Calculated properties

optB88-vdW gives the (10-11) facet of Co4Rh (space group R-3m, no. 166) (8.8 Å slab) a net moment of 1.49 μB per atom.
DFT (r2SCAN) predicts that the (11-20) surface of Ti2FeCoSb2 (space group R3m) (6.2 Å film) (remark: doubtful) has a net moment of 0.16 μB per atom.
DFT-PBEsol gives a slab cut parallel to the (10-10) plane of PtCo (~9 Å thick) a net moment of 1.07 μB per atom.
HSEsol gives the (100) facet of Fe2Sr2OSe2F2 (space group I4/mmm, no. 139) (8.0 Å slab) (remark: doubtful: the run may have ended in a false, metastable or unconverged electronic or spin state) a net moment of 0.84 μB per atom.
DFT-PBEsol predicts that Mn5NiCo4 (space group P4/mmm) has a net moment of 2.06 μB per atom.
DFT-PBEsol gives the (010) facet of RhFeS4 (space group P21/c, no. 14) (11.0 Å slab) a net moment of 0.05 μB per atom.
DFT-PBEsol predicts that the (100) facet of Ni7Pd3 (space group C2/m, no. 12) (6.4 Å slab) has a net moment of 0.61 μB per atom.
DFT-PBEsol gives a slab cut parallel to the (10-10) plane of Rh2Cr (~12 Å thick) a net moment of 0.24 μB per atom.